{"compound": "a 6-atom Rh cluster on Ti(0001)", "system": "lowest form found, unreacted with the surface", "method": "DFT-PBEsol", "remark": "the same calculation in r2SCAN+rVV10 missed its lab check; a larger cell may hold a lower, longer shape; the program warned about an electronic state; the slab's magnetism may be an artefact", "energy per atom relative to the bulk metal [eV]": -0.94, "binding energy per atom against free atoms (positive if bound) [eV]": 7.61, "energy to split into adsorbed clusters of 4 and 2 atoms [eV]": 0.00, "energy to split into adsorbed clusters of 3 and 3 atoms [eV]": -0.01}
{"compound": "one Ru adatom on freestanding intact graphene with the in-plane lattice expanded by 2% biaxially", "system": "at its landing site", "method": "r2SCAN+rVV10", "remark": "this method missed its lab check", "distance from the sheet's mid-plane [Å]": 1.70}